DFT results

Task: estimate the PBEsol + Boltzmann transport with a constant mean free path result for tetragonal AlPPt$_5$ (No. 123) (r2SCAN structure) (remark: the same calculation in r2SCAN missed its lab check; a component's sign depends on the scattering that is assumed).
Answer: ordinary weak-field Hall coefficient at 295 K (negative if electron-like) (field along a) -1.61 ×10⁻¹⁰ m³/C, ordinary weak-field Hall coefficient at 295 K (negative if electron-like) (field along c) 18.3 ×10⁻¹⁰ m³/C and ordinary weak-field Hall coefficient at 295 K (negative if electron-like) (averaged over directions) 5.02 ×10⁻¹⁰ m³/C

Task: estimate the HSE06 on r2SCAN geometries result for an O atom (bonded to 1 In, 1 Ga and 1 Zn; 2.84 Å from the defect) at an O vacancy holding one H (charge +1; as H on metal; the missing O was bonded to 3 In and 1 Ga; nearest metals Ga at 1.9 Å, In at 2.5 Å, In at 2.5 Å, In at 2.6 Å and Ga at 3.3 Å) in reduced-density amorphous InGaZnO$_4$ (ρ = 5.53 g cm⁻³) (remark: such values missed their lab check; a learned potential made the glass).
Answer: quadrupole coupling C_Q of ¹⁷O 5.37 MHz

Q: What does optB88-vdW//rev-vdW-DF2 give for Al(Me-amd)Cl adsorbed on Al/Sc-terminated Al3Sc(111) (Me-amd: N,N'-dimethylacetamidinate) (remark: the same calculation in rev-vdW-DF2 missed its lab check)?
A: The formation energy (against Al(s), CH4(g), NH3(g), HCl(g) and H2(g)) is 0.57 eV.

Task: estimate the ωB97M-V/C-PCM//B3LYP-D4 result for AcOOH-mediated oxidation of the silicon model compound SiH(SiH$_3$)F–SiH$_3$ at its Si–Si bond in water (3 further explicit waters, etchant at 1 mol/L, multistep oxidation) (remark: this method missed its lab check).
Answer: Gibbs energy of the reactant complex relative to the separated reactants (25 °C) 23.3 kJ/mol, Gibbs energy of the first transition state relative to the separated reactants (Si-O forms and 2 H transfers, 25 °C) 51.2 kJ/mol, Gibbs energy of the intermediate relative to the separated reactants (adduct, 25 °C) 51.2 kJ/mol, Gibbs energy of the second transition state relative to the separated reactants (Si-O forms, Si-Si breaks, O-O breaks and 2 H transfers, 25 °C) 90.4 kJ/mol and Gibbs energy of the product complex relative to the separated reactants (25 °C) -509.7 kJ/mol

Task: estimate the RPBE//r2SCAN+rVV10 result for a restructured, hydroxylated h-La$_2$O$_3$(0001) surface bearing OH, after uptake of 1.7 HCl molecules per nm² (1.20 nm² cell) (remark: a rebuilt layer, which a real surface needn't reach).
Answer: shift of the vacuum level from the unmodified surface (against the potential deep in the slab) 1.06 eV

Task: estimate the HSE06 on r2SCAN geometries result for a Ga atom (bonded to 4 O at 1.80 to 1.91 Å) in amorphous phase of In-Ga-Zn-O with 1:2:1 cation stoichiometry (defect-free, quenched sample 2) (remark: such values missed their lab check; a learned potential made the glass).
Answer: quadrupole coupling C_Q of ⁷¹Ga 21.6 MHz

Task: estimate the binary-encounter-Bethe (BEB) theory on Hartree-Fock orbitals with an ωB97M-V threshold result for gaseous Y(MeCp) (name: (methylcyclopentadienyl)yttrium) (remark: not checked against measurements; Hartree-Fock's electronic state may differ from DFT's; a ground state's spin is unsure).
Answer: total electron-impact ionization cross section at 8 eV 2.70 Å², total electron-impact ionization cross section at 10 eV 4.51 Å², total electron-impact ionization cross section at 12 eV 6.28 Å², total electron-impact ionization cross section at 15 eV 8.29 Å², total electron-impact ionization cross section at 20 eV 11.7 Å² and total electron-impact ionization cross section at 30 eV 16.1 Å²

Task: estimate the HSE06 on r2SCAN geometries result for an O atom (bonded to 2 Ga and 1 Zn; 2.61 Å from the defect) at an O vacancy (charge 0; the missing O was bonded to 2 In and 1 Ga; nearest metals Ga at 1.6 Å, In at 1.7 Å, In at 2.2 Å, Zn at 2.7 Å and Ga at 2.7 Å) in amorphous phase of In-Ga-Zn-O with 1:3:2 cation stoichiometry (remark: such values missed their lab check; a learned potential made the glass).
Answer: quadrupole coupling C_Q of ¹⁷O 4.58 MHz

Task: estimate the B2GP-PLYP-D3(BJ)//ωB97X-D3(BJ) result for the electron-induced loss of a singly charged chlorine cation from gas-phase SiCl$_2$(OSiH$_3$) leaving neutral SiCl(OSiH$_3$) and 2 free electrons (remark: not checked against measurements).
Answer: thermochemical threshold energy at 0 K 15.66 eV

Q: What does DD-PBE0 on HSE06 geometries give for interstitial oxygen complexed with interstitial nitrogen (O$_{i}$–N$_{i}$) in 4H-silicon carbide (No. 186) (4H polytype, charge +2, spin 1/2, about Cs symmetry, nucleus: O with 1 C at 1.43 Å and 2 Si at 1.71 to 1.74 Å, part of the defect, 2.11 Å from the atom with the most spin)?
A: The isotropic ¹⁷O hyperfine coupling a is -0.43 MHz, the axial ¹⁷O hyperfine coupling b (A∥ = a + 2b) is -2.40 MHz, the quadrupole coupling eQVzz/h of ¹⁷O is 8.76 MHz and the net spin on the atom (in its Voronoi cell) is 0.015 electrons.

Task: estimate the r2SCAN on PBEsol geometries result for a random distribution of Cl on the N sublattice of tetragonal dimolybdenum nitride (No. 141) (3.1 per 100 lattice sites, or 9% of the N sites) (remark: the perfect host distorts too; even the perfect host changes shape in PBEsol, so it may not keep this structure; not fully relaxed).
Answer: rough share of the projected density of states at the Fermi level (on Mo) 95 %, rough share of the projected density of states at the Fermi level (on N) 4 % and rough share of the projected density of states at the Fermi level (on Cl) 0.0 %

Q: What does r2SCAN+rVV10 give for a shorted capacitor of wurtzite Al0.67Sc0.33N (0001) between Pt(111) electrodes (8 cation planes thick, ordered alloy with zigzag chains of the rarer cation, at +2% biaxial strain, fcc Pt strained to fit the film, abrupt single-domain model, at the interface that the polarization points away from) (remark: not checked against measurements)?
A: The areal density of contacts from the film's Al to the electrode's Pt is 20.9 per nm², the shortest length of contacts from the film's Al to the electrode's Pt is 2.99 Å and the mean length of contacts from the film's Al to the electrode's Pt is 3.02 Å.

Task: estimate the r2SCAN + Landauer transport result for the Σ5 (210)[001] symmetric tilt grain boundary in rock-salt HfN (remark: this method missed its lab check on pure metals' clean boundaries; may not be converged).
Answer: specific resistance 1.05 fΩ m², mean electron reflection probability 54.0 % and Landauer conductance per area 0.5169 ×10¹⁵ S/m²

Task: estimate the rev-vdW-DF2//r2SCAN+rVV10 result for the reaction Ru(C6H6)(chd) → Ru(C6H6)* + chd* (Ru(C6H6)(chd) = (benzene)(1,3-cyclohexadiene)ruthenium) on clean (110) facet of Mo (1.12 nm² cell) (remark: r2SCAN+rVV10 missed its lab check on barriers; crowded by its periodic images; from a constrained structure, not a true saddle; the adsorbed molecule has a nearly broken bond).
Answer: activation barrier (from the adsorbed state) 1.01 eV

Q: What does PBEsol on r2SCAN geometries give for Zn dissolved in orthorhombic nickel monosilicide (No. 62) (rich limits set by the pure elements or spontaneous vacancies, ignoring other compounds) (remark: the same calculation in r2SCAN missed its lab check)?
A: The equilibrium activation energy of diffusion by Si vacancies, from its most stable site (Ni-rich) is 2.33 eV and the equilibrium activation energy of diffusion by Si vacancies, from its most stable site (Si-rich) is 3.51 eV.

Q: What does scalar-relativistic r2SCAN give for the Ni + Zn system (two neutral atoms in free space) (lowest electronic state found, spin-unrestricted)?
A: The net number of unpaired spins (0.25 Å apart) is 2, the net number of unpaired spins (0.3 Å apart) is 2, the net number of unpaired spins (0.35 Å apart) is 0.00, the net number of unpaired spins (0.4 Å apart) is 0.00, the net number of unpaired spins (0.45 Å apart) is 0.00 and the net number of unpaired spins (0.5 Å apart) is 0.00.

Task: estimate the ωB97M-V//ωB97X-D3(BJ) result for Cl⁻ formation via the gas-phase ion-pair process RuCl + e → Cl⁻ + Ru⁺ + e (remark: not checked against measurements; an atom's spin-orbit lowering may be too small).
Answer: thermochemical threshold energy at 0 K 7.24 eV

Task: estimate the ωB97M-V//PBE0-D3(BJ) result for the gas-phase reaction ZrBr(NMe2)3 → Zr(NMe2)3 + Br (remark: not checked against measurements).
Answer: bond dissociation enthalpy at 298 K 459.0 kJ/mol, Gibbs energy of reaction at 298 K and 1 bar 418 kJ/mol, Gibbs energy of reaction at 500 K and 1 bar 389 kJ/mol and Gibbs energy of reaction at 700 K and 1 bar 360 kJ/mol

Task: estimate the r2SCAN+rVV10 result for Zn and Hf co-doped wurtzite Al$_{0.67}$Sc$_{0.33}$N (4.17% and 4.17% of cation sites, respectively) (stress-free, one quasi-random Al28Sc16Hf2Zn2N48 cell, single domain) (remark: not checked against measurements).
Answer: elastic constant C11 298 GPa, elastic constant C12 151 GPa, elastic constant C13 136 GPa, elastic constant C33 191 GPa and elastic constant C44 97 GPa

Task: estimate the rev-vdW-DF2//r2SCAN+rVV10 result for the etch step *TiI + *I → TiI2(g) (the Ti is an adatom, and takes I from the terrace) on Ti(0001) with 0.8×10¹⁴ cm⁻² I adsorbed on the terrace (1.19 nm² cell) (remark: not checked against measurements; its electronic state is in doubt; r2SCAN+rVV10's magnetism here may be an artefact; the open-shell product is less sure).
Answer: reaction energy (to the separated products) 5.42 eV and desorption energy of the gaseous product 5.44 eV

Task: estimate the r2SCAN+rVV10 result for octafluorocyclobutane adsorbed on α-cristobalite SiO2(101) with 4.9 single silanols per nm² (coverage 0.61 per nm², intact).
Answer: net Bader charge on the adsorbate -0.03 e and vacuum level shift on adsorption -0.06 eV

Q: What does DD-PBE0 give for N on O's site in amorphous Ga-Zn oxide (Ga:Zn = 1:1) (at an O site originally bonded to Ga at 1.83 Å, Ga at 1.88 Å, Zn at 1.99 Å) (remark: a learned potential made the glass; not checked against measurements, and a related check on crystals missed; a single hole may be bound too weakly; one site in one model)?
A: The effective correlation energy U is 0.35 eV.

Q: What does LAK give for orthorhombic C$_2$MoY (No. 62) (r2SCAN structure, axes b < a < c)?
A: The ballistic conductance per area (across the (001) plane) is 0.351 ×10¹⁵ S/m², the ballistic conductance per area (across the (100) plane) is 0.288 ×10¹⁵ S/m², the ballistic conductance per area (across the (010) plane) is 0.413 ×10¹⁵ S/m², the ballistic conductance per area (across the (110) plane) is 0.389 ×10¹⁵ S/m², the ballistic conductance per area (across the (101) plane) is 0.315 ×10¹⁵ S/m² and the ballistic conductance per area (across the (011) plane) is 0.404 ×10¹⁵ S/m².

Task: estimate the transition-state theory on rev-vdW-DF2//r2SCAN+rVV10 result for H2 adsorbed on a full inhibitor layer of (dimethylamino)trimethylsilane (bound by SiMe3(NMe2) + H* → SiC3H9* + C2H7N; 3.0 per nm²) on hydroxylated ZrO$_2$($\bar{1}$11) in the monoclinic phase, with 4.5 bridging OH/nm² (1.33 nm² cell, gas at 10 Pa) (remark: r2SCAN+rVV10 missed its lab check on layers' densities and losses).
Answer: log10 of the equilibrium fractional coverage by the intact molecule, ignoring reactions (250 °C) -6.1